First-principles data

According to HSE06 on a learned potential's paths, O vacancy hopping in tetragonal ZrHf7O16 [No. 119] (ion charge: -2, path: the easiest) has a migration energy ΔEm of 0.30 eV.

At the r2SCAN level, the (11-1) surface of LiCaMgSiN3 [C2/m] (ending in CaN over LiMg, from the bulk band edges) shows an electron affinity of -0.28 eV.

According to r2SCAN with HSE06 band edges, Sn on Ga's site in GaF3 [R-3c] has a (+1/0) defect level above the top of the valence band of 6.45 eV, a donor ionization energy (+1/0) of 1.30 eV, an acceptor ionization energy (0/-1) of 6.59 eV and a (0/-1) defect level below the bottom of the conduction band of 1.16 eV.

At the HSE06 level, the P interstitial in monoclinic Al7BN8 [No. 8] shows a photoluminescence linewidth at 300 K for recombination of a valence-band hole with the defect in charge state 0 of 0.78 eV.

At the r2SCAN level, double perovskite OsBa2LiO6 shows a net magnetization of 0.10 μB/atom.

According to r2SCAN with HSE06 band edges, a Sb-on-Te substitution in tetragonal scandium tellurate [No. 136] (remark: further charges may be stable) has a no-phonon line energy for electron trapping by the defect in charge state 0 of 3.74 eV, a lattice relaxation energy for electron capture by the 0 charge state of 1.04 eV, a mean phonon energy ħω for electron capture at q = 0 of 60 meV, a lower bound on the Huang–Rhys factor S for electron capture in charge state 0 of 17.3, a classical barrier for nonradiative electron capture in the 0 charge state of 1.76 eV and a peak emission energy Eem for electron capture at charge 0 (if radiative) of 2.70 eV.

According to r2SCAN with HSE06 band edges, a Co-on-Mg substitution in cubic magnesium stannide (at the defect's most favorable μ limit) (remark: further charges may be stable) has a defect formation energy at the valence band maximum (q = -1) of 1.62 eV.

At the r2SCAN level, tetragonal InAu3Sr2Ge4 (001) [No. 115] (top layer Ge, then AuIn) shows a work function φ of 4.69 eV.

At the r2SCAN+rVV10 with HSE06 band edges level, the H interstitial in monoclinic V2O9Se2 [No. 14] (at the defect's most favorable μ limit) (remark: further charges may be stable) shows a formation energy (EF = Eg/2) of -0.25 eV.

According to r2SCAN+rVV10, the (120) surface of Sr5In2Bi6 [Pbam] (ending in half a plane of Sr over SrBi) has a Sr surface-atom displacement along the outward normal, referenced to the slab center of -0.42 Å.

At the r2SCAN level, wolframite indium tantalate (010) [No. 13] (top layer 2 O, then In) shows a surface energy of 0.97 J m⁻².

According to r2SCAN with HSE06 band edges, a missing Zn atom in tetragonal ZnYAsO [No. 129] (remark: further charges may be stable) has a (0/-2) defect level above the top of the valence band of 0.04 eV and a (0/-2) defect level below the bottom of the conduction band of 1.76 eV.